First-principles data

Fe-Co-Pt compound Fe3Co3Pt2 in Pmm2
functional: DFT-HSE06
calculated band gap: 0.00 eV

TiCo6Si5 in Cmmm, at 6 GPa
functional: HISS
calculated band gap: 0.00 eV

Sn2S3Te in P3m1
functional: HSE06+D3(BJ)
calculated band gap: 0.00 eV

manganese carbide Mn3C in Pnma
functional: DFT-PBEsol
calculated band gap: 0.00 eV

Ag2GaAsSe4 in I-4
functional: AM05
calculated band gap: 0.75 eV

CaPt2ZnGa in P4/nmm
functional: DFT-HSE06
calculated band gap: 0.00 eV

Sn2Ge2SeTe3 in Cm
functional: GLLB-SC
calculated band gap: 0.75 eV

Ag3TaS3Te in R3m
functional: DFT-HSE06
calculated band gap: 2.60 eV